Computed values

At the HISS level, C replacing O near the amorphous SiO2/amorphous InGaZnO4 interface (structural model 2) (distance from interface 1 into the amorphous SiO2: 1.7 Å) (remark: one site in one model; shallow levels aren't counted) shows a preferred charge state for a Fermi level at the valence band top of amorphous InGaZnO4 of 2 e and a stable charge state with the Fermi level at the conduction band minimum of a-InGaZnO4 of 1 e.
At the r2SCAN + Boltzmann transport with a constant relaxation time level, B4Ta3 (space group #71) (structure optimized with r2SCAN, axes chosen so that c > b > a) (remark: this method missed its lab check on Hall coefficients for a constant mean free path; a component's sign depends on the scattering that is assumed) shows a low-field ordinary Hall constant at 295 K for a field applied along the a direction (positive if hole-like) of -3.19 ×10⁻¹⁰ m³/C, an ordinary low-field Hall coefficient R_H for B ∥ b at 295 K (negative for electrons) of -0.316 ×10⁻¹⁰ m³/C, an ordinary weak-field Hall coefficient at 295 K with the field along the c axis (negative for electron-like carriers) of -1.52 ×10⁻¹⁰ m³/C and an orientationally averaged weak-field ordinary Hall coefficient at 295 K of -1.67 ×10⁻¹⁰ m³/C.
At the r2SCAN+rVV10 level, (cyclopentadienyl)tris(dimethylamido)hafnium adsorbed on a full inhibitor layer of 1-octanethiol (bound by OctSH → C8H17S* + ½ H2; 6.1 per nm²) on Cu (111), bare (1.48 nm² supercell) shows a shortest H(molecule)–H(inhibitor) distance of 2.30 Å, a height of the precursor Hf atom above the topmost heavy atom of the undisturbed layer of 4.5 Å and a net charge of the adsorbed molecule by Bader charge analysis of 0.01 e.
At the transition-state theory on HSE06-D3(BJ)//r2SCAN+rVV10 level, the reaction N-H* + Hf(MeCp)2Me2 → N-Hf(MeCp)2Me* + CH4 (Hf(MeCp)2Me2 = dimethylbis(methylcyclopentadienyl)hafnium) at a full inhibitor layer of acetic acid (bound by AcOH + NH2* → C2H3O2* + NH3; 4.3 per nm²), less one molecule per cell, on amorphous Si3N4 with 4.3 NH2 and 4.3 NH per 100 Å² of surface (supercell area 1.16 nm², p_gas = 10 Pa) (remark: not checked against measurements; crowded by its periodic images; its edge-sharing tetrahedra may be unusually reactive; one patch of a glass that a learned potential made; the slab has a lower form; with estimated vibrations) shows a lg(r_net / s⁻¹) per site, competing pathways excluded, T = 150 °C of -14.4, a lg(r_net / s⁻¹) per site, competing pathways excluded, T = 250 °C of -12.1 and a lg(r_net / s⁻¹) per site, competing pathways excluded, T = 350 °C of -10.6.